Calculated properties

Formula, System, Theory, Result
aqueous [SiF₃(OH)₂]⁻ ion, "TBPY-5 geometry, singlet spin state", B3LYP-D4/C-PCM with 12 explicit outer waters, average bond distance r(Si–F) 1.698 angstrom; d_avg(Si–OH) 1.659 angstrom; number of hydrogen bonds donated to outer-sphere water molecules 2; n_HB accepted from outer-shell waters 5
[SiF₂(OH)₂(H₂O)] dissolved in water, "TBPY-5 geometry, singlet spin state", B3LYP-D4/C-PCM with 12 explicit outer waters, average bond distance r(Si–F) 1.671 angstrom; d_avg(Si–OH) 1.652 angstrom; mean Si–O(water) bond distance 1.851 angstrom; number of hydrogen bonds donated to outer-sphere water molecules 4; n_HB accepted from outer-shell waters 4